Computed values

am-HfO2 with a surface OH concentration of 6.7 per nm², C atom (bonded to O and 2 C; one of 2 alike) of intact adsorbed acetylacetone (enol), θ = 0.84 nm⁻²
functional: r²SCAN ΔSCF on r²SCAN+rVV10 geometries
remark: not checked against measurements; one small patch, and a learned potential made the glass; less sure, as electrons probably drifted into a level that the hole pulls down
C 1s BE shift vs. C bound to O and 2 C in Hacac vapor, r(C–O) 1.25 Å, r(C–C) 1.43–1.50 Å: -0.57 eV
final-state (screening) part of the C 1s shift (relative to C bonded to O and 2 C in gaseous Hacac, C-O 1.25 Å, C-C 1.43 to 1.50 Å): -1.35 eV

AlN(0001) with 0.75 F per top-layer Al atom, C atom (bonded to 2 H, C and Zn, and to Al of the surface; C-C 1.55 Å, C-Zn 1.98 Å, C-surface Al 2.27 Å) of intact adsorbed ZnEt2, θ = 1.00 nm⁻²
functional: r²SCAN ΔSCF on r²SCAN+rVV10 geometries
remark: not checked against measurements; the slab has an unscreened polarization field; at best metastable, as a reacted form is lower; a bond of the surface opens
C 1s core-level shift vs. C bonded to 2 H, C and Zn in gas-phase ZnEt2: 1.52 eV
initial-state part of the C 1s binding-energy shift relative to C bonded to 2 H, C and Zn in gaseous diethylzinc: 2.89 eV
final-state (screening) part of the C 1s shift (relative to C bonded to 2 H, C and Zn in gaseous ZnEt2): -1.37 eV

hydroxylated hexagonal La2O3(0001), with 10.0 OH per nm², C atom (in C8H20N2OTa; bonded to 2 H, N and C; one of 2 alike) of the adsorbed product of the step O-Ta(NtBu)(NEt2)2* + H2O → O-Ta(NtBu)(NEt2)(OH)* + HNEt2 (earlier: Ta(NtBu)(NEt2)3 binds at O-H and loses NEt2 as HNEt2), coverage 0.83 per nm²
functional: HSE06 ΔSCF on r²SCAN+rVV10 geometries
remark: not checked against measurements; one of several forms of this termination; the surface is metastable, as it has a lower form; the product may have lower forms; a little less sure, as it converged slowly
core-level C 1s binding-energy shift (relative to C bonded to 2 H, N and C in gaseous Ta(NtBu)(NEt2)3, a mean over 6 such atoms): -1.43 eV

hydroxylated α-Al2O3(0001), with 15.3 bridging OH per nm², C atom (bonded to 3 H and O; one of 3 alike) of intact adsorbed Al(OMe)3, coverage 0.73 per nm²
functional: HSE06 ΔSCF on r²SCAN+rVV10 geometries
remark: not checked against measurements
core-level C 1s binding-energy shift (relative to C bonded to 3 H and O in gaseous Al(OMe)3): -1.19 eV

Ir(111) (clean surface), C atom (in C2CoNO3; bonded to O and Co, and to Ir of the surface) of reacted Co(CO)3(NO) (split into C2CoNO3 (on Ir) and CO (on Ir)), θ = 0.98 nm⁻²
functional: r²SCAN ΔSCF on r²SCAN+rVV10 geometries
remark: not checked against measurements; other products may be lower
C 1s CLS with the bare substrate's work function added, vs. gaseous Co(CO)3(NO) (C site bonded to O and Co): -2.76 eV
initial-state part of the C 1s shift (relative to C bonded to O and Co in gaseous Co(CO)3(NO), after adding the adsorbate-free surface's work function): 0.30 eV
final-state (screening) part of the C 1s shift (relative to C bonded to O and Co in gaseous Co(CO)3(NO), after adding the adsorbate-free surface's work function): -3.06 eV

amorphous SiO2 with 4.1 OH per nm², C atom (in C7H8OSi; bonded to 3 H and O) of the adsorbed product of the step O-H* + O-SiPh(OMe)2* → (O)2SiPh(OMe)* + MeOH (earlier: SiPh(OMe)3 binds at O-H and loses OMe as MeOH), coverage 0.69 per nm²
functional: PBEsol ΔSCF on r²SCAN+rVV10 geometries
remark: not checked against measurements; one small patch, and a learned potential made the glass; the surface is metastable, as it has a lower form; the product may have lower forms
C 1s CLS relative to the C bound to 3 H and O in gas-phase phenyltrimethoxysilane: 0.13 eV

clean GaN(10-10) slab, C atom (bonded to 2 H, C and Al, and to Ga of the surface) of intact adsorbed AlEt3, θ = 1.01 nm⁻²
functional: HSE06 ΔSCF on r²SCAN+rVV10 geometries
remark: not checked against measurements; at best metastable, as a reacted form is lower
core-level shift (CLS) of C 1s relative to carbon bonded to 2 H, one C and one Al in the free AlEt3 molecule: -0.05 eV

Si(100)-(2×1):H,OH with one of each on every dimer and all OH along the same edge of the row, C atom (in a molecule with no bond to the surface; bonded to H and 2 N) of intact adsorbed imidazole, θ = 0.85 nm⁻²
functional: HSE06 ΔSCF on r²SCAN+rVV10 geometries
remark: not checked against measurements; the surface is metastable, as it has a lower form
core-level C 1s binding-energy shift (relative to C bonded to H and 2 N in gaseous imidazole): -0.42 eV

ZrO2(001) (monoclinic, hydroxylated, bridging OH at 7.5 nm⁻²), C atom (in C7H11HfN; bonded to 3 H and N; one of 2 alike) of the adsorbed product of the step O-H* + O-Hf(C5H5)(NMe2)2* → (O)2Hf(C5H5)(NMe2)* + HNMe2 (earlier: HfCp(NMe2)3 binds at O-H and loses NMe2 as HNMe2), θ = 0.93 nm⁻²
functional: PBEsol ΔSCF on r²SCAN+rVV10 geometries
remark: not checked against measurements; the product may have lower forms
C 1s binding energy shift vs. C bound to 3 H and N in HfCp(NMe2)3 vapor: -0.48 eV

fluorinated (111)-oriented bixbyite Y2O3 surface with 3.1 μ-F per nm², C atom (in C5HF6O2; bonded to 3 F and C; C-F 1.33 to 1.38 Å, C-C 1.53 Å) of reacted hexafluoroacetylacetone (enol) (split into C5HF6O2 (on Y) and H (on O)), θ = 0.52 nm⁻²
functional: r²SCAN ΔSCF on r²SCAN+rVV10 geometries
remark: not checked against measurements; other products may be lower; less sure, as electrons probably drifted into a level that the hole pulls down
ΔEB(C 1s) relative to the free Hhfac molecule's C bonded to 3 F and C (non-H neighbours at 1.32, 1.34, 1.35 and 1.54 Å): -1.04 eV
final-state (screening) part of the C 1s shift (relative to C bonded to 3 F and C in gaseous Hhfac, 1.32, 1.34, 1.35 and 1.54 Å from its heavy neighbours): -1.13 eV

half-monolayer (2×1) phase of O in triply coordinated sites on Mo(110), C atom (in C5H7O2; bonded to 3 H and C; one of 2 alike) of reacted acetylacetone (enol) (split into C5H7O2 (on Mo) and H (on Mo)), θ = 0.89 nm⁻²
functional: PBEsol ΔSCF on r²SCAN+rVV10 geometries
remark: not checked against measurements; other products may be lower
core-level C 1s binding-energy shift (relative to C bonded to 3 H and C in gaseous Hacac, a mean over 2 such atoms, after adding the adsorbate-free surface's work function): -0.72 eV

bare zinc-blende ZnS(110), C atom (bonded to 3 H and C) of intact adsorbed acetic acid, θ = 0.82 nm⁻²
functional: PBEsol ΔSCF on r²SCAN+rVV10 geometries
remark: not checked against measurements
C 1s BE shift (reference: C attached to C and 3 H in AcOH vapor): -0.50 eV